| compound | symmetry | system | theory | remark | result |
|---|---|---|---|---|---|
| cubic Al | Fm-3m, no. 225 | Al interstitial at the 1/2⟨110⟩ edge dislocation, Burgers vector 1/2⟨110⟩, line along ⟨112⟩, glide plane (111), one defect per 9.8 Å of line | DFT (PBEsol) | the same calculation in r2SCAN missed its lab check; may not be converged with the cell's size | dislocation binding energy E_b (E_b > 0 means attraction) 2.17 eV |
| aqueous-phase scission of the silicon–nitrogen bond in SiF3-NHCH3 (a molecular model for SiCN) by HF | - | 3 further explicit waters, etchant at 1 mol/L, associative path | B3LYP-D4/C-PCM | this method missed its lab check; ωB97M-V's Si-N barriers are far below those from measured etch rates | free energy difference at 25 °C between the two points that fix the ωB97M-V barrier (upper minus lower) 78.1 kJ mol⁻¹ |
| amorphous oxide of In and Zn in the atomic ratio 5:1 | - | O atom (bonded to 3 In; 3.01 Å from the defect) at an O vacancy holding one H (charge -1; as H on metal; the missing O was bonded to 3 In; nearest metals In at 1.7 Å, In at 1.9 Å, In at 2.3 Å, Zn at 3.0 Å and In at 3.8 Å) | HSE06 on r²SCAN geometries | such values missed their lab check; a learned potential made the glass; it may ionize in a larger cell; metals trap two of the electrons, and in HSE06 such forms are almost never as stable as charge +1 | ¹⁷O NMR quadrupolar coupling parameter C_Q 4.42 MHz |
| H loss from SiH3N(CH3)2* to give SiH2N(CH3)2* and H* on the Si-terminated (112) facet of tetragonal-phase WSi2 already carrying 8.0 Cl adatoms per nm² | - | 1.24 nm² cell | harmonic transition-state theory on r²SCAN+rVV10//rev-vdW-DF2 | the same calculation in rev-vdW-DF2 missed its lab check on clean surfaces' barriers; the layer has a lower arrangement that the search missed; the surface itself rearranges; may include a further rebuilding of the surface; may be too fast, as any rise to the separated fragments isn't counted | log10 of the reactive uptake coefficient at 300 °C, excluding site blocking by the layer -15.2 |
| InMe3 adsorbed on diamond(111), with one H on each top C atom | - | coverage 1.14 per nm², intact | RPBE-D3//r²SCAN+rVV10 | not checked against measurements | adsorption energy, defined as E(adsorbate/surface) − E(surface) − E(free adsorbate) -0.48 eV |
| Ga2O3 in the amorphous phase | - | O atom (neighbours Ga at 1.86 Å (which has 4 O), Ga at 1.95 Å (5 O), Ga at 2.15 Å (5 O); 2.62 Å from the defect) at an O vacancy with one H 3.0 Å away (charge 0; as H on metal; the missing O was bonded to 3 Ga; the metals nearest to the vacant site are Ga at 1.2 Å, Ga at 1.8 Å, Ga at 2.5 Å, Ga at 3.1 Å and Ga at 3.2 Å) | HSE06 on r²SCAN geometries | a learned potential made the glass; this form is never the stable one in HSE06 | s-orbital spin population in the atom's PAW sphere 0.006 electrons; p contribution to the atom's net spin in its projector augmented-wave (PAW) sphere 0.071 electrons |
| hexagonal Re | P6_3/mmc, no. 194 | freestanding 0.63 nm (10-11) film, 6 atomic layers, both faces Re-terminated and cut 0.35 Å above the next layer, 300 K, current along [1-210] | PBEsol on rescaled r²SCAN geometries | not checked against measurements | width-normalized ballistic conductance 11.8 G₀/nm; ballistic conductance per unit cross-sectional area 1.46 ×10¹⁵ S/m²; ballistic G/A as a fraction of the bulk value 1.26; (σ/τ)/(σ/τ)_bulk at equal constant τ 1.04 |
| C2H2 on Al-terminated ZrAl3(110) with the ZrAl₃-type (D0₂₃) structure | - | - | r²SCAN+rVV10//rev-vdW-DF2 | the same calculation in rev-vdW-DF2 missed its lab check on binding energies | free energy of adsorption with harmonic vibrational contributions at 200 °C and 10 Pa -1.52 eV; free energy of adsorption with harmonic vibrational contributions at 300 °C and 10 Pa -1.26 eV; free energy of adsorption with harmonic vibrational contributions at 400 °C and 10 Pa -1.00 eV |